Simulation summary

1. monoclinic HfO₂(001) film on an amorphous SiO₂ substrate, Hf atom (bonded to 6 O at 2.05 to 2.25 Å; 2.2 Å from the defect's centre; 4.1 Å into the monoclinic HfO2 from the interface) at an O vacancy (charge +1; spin moment 1 μB; 5.9 Å into the monoclinic HfO2 from the interface) in a stack: HSE06 ΔSCF (remark: atoms' shifts narrowly missed their lab check; one small model of the interface; the mean of any spin-split line; includes a move of the unpaired electrons, which photoemission may not show; the frozen core made Hf's shifts 21% too large in test molecules) core-level Hf 4f binding-energy shift (relative to the mean line inside the monoclinic HfO2 without the defect) -0.19 eV
2. the reaction CH3OH* → CH3O* + H* on Ru(10-15) precovered with 1.2 dmbd per nm², 1.69 nm² cell, dmbd: 2,3-dimethylbutadiene: harmonic transition-state theory on RPBE//rev-vdW-DF2 log10 of the forward rate constant in s⁻¹ (200 °C) 8.0, log10 of the forward rate constant in s⁻¹ (300 °C) 8.8, log10 of the forward rate constant in s⁻¹ (400 °C) 9.4, log10 of the backward rate constant in s⁻¹ (300 °C, per site at unit coverages) 0.3
3. reaction Hf(N(CH3)2)3N* + H* → Hf(N(CH3)2)2N* + HN(CH3)2* on Hf/N-terminated HfN(100): rev-vdW-DF2 (remark: a much lower path may exist) Hf-N distance in the transition state (breaking bond) 2.80 Å, N-H distance in the transition state (forming bond) 1.41 Å, magnitude of the transition state's imaginary frequency (rigid slab) 1308 cm-1, net Bader charge on the adsorbate in the transition state -0.91 e, zero-point correction to the forward barrier 0.03 eV
4. amorphous In-Ga-Zn oxide (In:Ga:Zn = 2:3:1), O atom (bonded to 3 Ga; to 3 Ga and 1 Zn without the defect; 2.23 Å from the defect) at an O vacancy (charge 0; the missing O was bonded to 3 In and 1 Ga; nearest metals In at 1.7 Å, In at 2.3 Å, Ga at 2.5 Å, Ga at 2.8 Å and In at 2.8 Å): LAK on r2SCAN geometries (remark: such values missed their lab check; a learned potential made the glass; the sign means little, as η is near 1) quadrupole coupling C_Q of ¹⁷O -4.84 MHz
5. TiN (space group Fm-3m), (331) surface, unreconstructed, vicinal to Ti-ended (111), lowest-energy edge termination in PBEsol at midway chemical potentials, whose least coordinated atom is Ti with 3 neighbours, with 0.67 more N atoms per period than the crystal and its terraces would have: r2SCAN+rVV10 on rescaled PBEsol geometries (remark: not checked against measurements; run without spin, though a magnetic state lies lower) surface energy (chemical potentials midway between the pure elements' limits) 3.56 J/m²
6. the gas-phase oxygen transfer MoCp(CO)(NO) + N2O → MoOCp(CO)(NO) + N2: r2SCAN-D4//ωB97X-D3(BJ) (ωB97X-V for some structures) (remark: the same calculation in ωB97M-V missed its lab check on activation energies; a far lower saddle may exist) activation enthalpy at 298 K (from separated reactants, singlet path) -28.7 kJ/mol
7. monoclinic ZrO2 (space group P21/c), Nb on Zr's site next to Sc on Zr's site, in its lowest form at each charge: DFT (r2SCAN) (remark: not checked against measurements) relaxation volume (charge 0) -4.5 Å³, slope of the formation energy with tensile biaxial strain in the (001) plane (charge 0) 87 meV/%, slope of the formation energy with tensile strain under uniaxial stress along [100] (charge 0) 23 meV/%
8. (2×1)-reconstructed Si(100) surface with each dimer atom capped by one F, surface Si atom (bonded to F and Si, and to F and Cl of the adsorbate; 0.7 Å below the adsorbate-free surface's top heavy atom) beside reacted ClF3 (split into Cl (on Si) and 3 × F (on Si)), coverage 0.85 per nm²: PBEsol ΔSCF on r2SCAN+rVV10 geometries (remark: other products may be lower) core-level Si 2p3/2 binding energy (from the vacuum level of the adsorbate-free surface, calibrated to one measured line) 108.37 eV, core-level Si 2p3/2 binding-energy shift (relative to the substrate's own line) 2.74 eV
9. second intermediate in the aqueous cleavage of the Ge-Ge bond of Ge(OH)-Ge at a corner of a ten-atom cage cut from germanium and capped with H, as on a (111) face (a cluster model of germanium) by HF, 3 further explicit waters, etchant at 1 mol/L, associative path; at this point: with the bond broken and a new group on the center: ωB97M-V/SMD//B3LYP-D4 Ge-Ge Wiberg bond order (bond to the leaving group) 0.08, intrinsic atomic orbital charge on the central Ge 0.85 e, intrinsic atomic orbital charge on the leaving Ge -0.30 e, Ge-F Wiberg bond order (new bond) 0.51
10. tetragonal (P4mm) PbZr₀.₅Ti₀.₅O₃(001) sandwiched between short-circuited Ir(001) electrodes, 17 cation planes thick, ending in (Zr,Ti)O2, ordered alloy, fcc Ir strained to fit the film, abrupt single-domain model: r2SCAN+rVV10 (remark: the same calculation in HSE06 missed its lab check; carriers spilled into the film in r2SCAN+rVV10, so barriers and fields reflect a pinned band edge, not the interface) electron barrier (interface that the polarization points away from) 1.17 eV, electron barrier (interface that the polarization points toward) -0.09 eV, hole barrier (interface that the polarization points away from) 1.65 eV, hole barrier (interface that the polarization points toward) 2.91 eV
11. wurtzite ZnO(10-10) face after fluorination to 11.9 F atoms per nm², surface F atom (bonded to 3 Zn; 3.0 Å below the adsorbate-free surface's top heavy atom; one of 2 alike) beside reacted HCl (split into Cl (on Zn) and H (on O)), coverage 0.75 per nm²: r2SCAN ΔSCF on r2SCAN+rVV10 geometries (remark: its lab check passed, but had no case like this; the surface is metastable, as it has a lower form; other products may be lower) core-level F 1s binding energy (from the vacuum level of the adsorbate-free surface, calibrated to one measured line) 691.22 eV
12. a bilayer of HfSSe (S-Hf-Se from the bottom) on GaSe in AbbA BcA stacking, sites lettered from the bottom, anions in capitals, strained to a common lattice: rev-vdW-DF2 (remark: not checked against measurements) valence band maximum relative to the vacuum above -6.016 eV, conduction band minimum relative to the vacuum above -5.196 eV